We ran BEEF-vdW on Ti6Sn2O(111) surface (Fm-3m) (4.8 Å thin film) and found that its workfunction is 4.47 eV.
When a neutral vacant nickel site in NiAuIn4 (P4/mmm) (simulation box of 24 atoms) is calculated with HSE06, the density of electronic states g(E) within roughly 0.4 eV on either side of the Fermi level is 0.344 states/eV per atom.
We ran HSE06 on a silicon-on-antimony substitution in CoNi2Sb (P4/mmm) (sublattice concentration 1/8) and found that its density of electronic states g(E) within roughly 0.4 eV on either side of the Fermi level is 0.454 states/eV per atom.
When Ti3Ru (Cmcm) is calculated with r²SCAN, the density of electronic states g(E) within roughly 0.2 eV on either side of the Fermi level is 0.880 states/eV per atom.
We ran r²SCAN on V3Al (Cmmm) and found that its unit-cell edge length a is 3.069 Å, its unit cell dimension b is 4.237 Å, its unit-cell parameter c is 8.428 Å, its ρ is 5.449 g/cm^3, its mean distance to the closest neighbouring atom is 2.566 Å and its smallest interatomic separation is 2.550 Å.
When Pt3CuAl2 (P4/mmm) is calculated with PBEsol, the lowest optical-branch frequency at the BZ center (negative for an imaginary mode) is 54.39 cm^-1.
We ran HISS on CdZnSSe(100) surface (Pmn21) (4.0 Å thin film) and found that its valence band maximum below the vacuum level is 7.06 eV.
We ran HSE06 on a (110) film of Ca2PdAu (thickness of about 10 Å, with substitution of the outermost Ca by Ba) and found that its density of electronic states g(E) within roughly 0.2 eV on either side of the Fermi level is 0.475 states/eV per atom.
We ran PBEsol+DMFT on the (100) surface of CaFe2SiP (I4mm) (5.8 Å film) and found that its theoretical band gap is 0.00 eV.
When a neutral gallium-on-selenium antisite (site 6 of 7) in Ga7AlSe7S (P3m1) (simulation box of 48 atoms) is calculated with rVV10 (remark: doubtful: the moment doesn't fit the electron count, so bands are partly filled on this k-mesh), the total magnetization of the cell is 0.625 μ_B and the largest local magnetic moment (spin contribution) is 0.085 μ_B.
We ran PET-OMat-S (machine-learned potential) on Y2NiAs2 (P63/mmc) and found that its volume is 20.8 Å³ per atom.
When SnGe6Se3S2Te2 (Imm2) is calculated with BLYP (remark: doubtful: it includes the strain energy of another functional's geometry), the E_mix (ref. SnGe6Se5Te2 and SnGe6S5Te2, both Imm2) is 1.599 meV per atom.
When a (110) film of La2AuCu (thickness t ≈ 8 Å (ordered-cell indices), Ag substitution at the outermost Au sites) is calculated with HSE06, the theoretical band gap is 0.00 eV.
When an iodine-on-bromine substitution in Ba3InSe4Br (Fmmm) (sublattice concentration 1/4) is calculated with HSE06, the substitutional energy is 0.80 eV.
When Na2Tl3Br5(110) surface (C2/m) (8.4 Å thin film) is calculated with r2SCAN+SOC, the theoretical band gap is 3.25 eV.
We ran LDA on the (100) surface of Ti5In2Sn (I4/mmm) (8.3 Å film) and found that its density of electronic states g(E) within roughly 0.2 eV on either side of the Fermi level is 1.241 states/eV per atom.
We ran HSE12s on neutral cobalt in an interstitial position in Ba2LaRuO6 (R-3) (simulation box of 30 atoms) (remark: not the ground state) and found that its theoretical largest energy gap near the Fermi level is 1.476 eV, its theoretical electronic gap between occupied and empty levels is 0.000 eV, its total magnetization of the cell is 8 μ_B and its largest local magnetic moment (spin contribution) is 1.677 μ_B.
We ran HSE06 on TiVO4(010) surface (P21/m) (9.2 Å thin film) and found that its theoretical band gap is 2.41 eV.
When TiTaNbRh (P4mm) is calculated with r²SCAN, the density of electronic states g(E) within roughly 0.2 eV on either side of the Fermi level is 0.642 states/eV per atom and the mean Fermi speed is 4.114 10⁵ m/s.
We ran EV93 on a neutral F interstitial in ScIn2Ga2N5 (R3m) (30-atom cell) and found that its theoretical largest energy gap near the Fermi level is 1.250 eV and its theoretical electronic gap between occupied and empty levels is 0.000 eV.
We ran HSE06 on the (100) surface of Al2BP3 (Imm2) (5.4 Å film) and found that its theoretical Eg (direct) is 1.034 eV.
We ran r2SCAN+D3(BJ) on HfTiSnS6 (R3) and found that its bulk elastic modulus is 37 GPa.
When Sb6Se6Te2S (Cm) is calculated with r2SCAN+D3(BJ), the theoretical band gap is 0.35 eV.
When Zr3Ru2Si4 (C2/m) is calculated with PBEsol, the density of electronic states g(E) within roughly 0.2 eV on either side of the Fermi level is 0.483 states/eV per atom, the G_Hill is 90.06 GPa, the modulus of elasticity (Hill average) is 230.0 GPa, the isotropic Poisson ratio (VRH) is 0.277, the vL (polycrystal) is 6.589 km s⁻¹ and the polycrystalline transverse sound velocity is 3.659 km s⁻¹.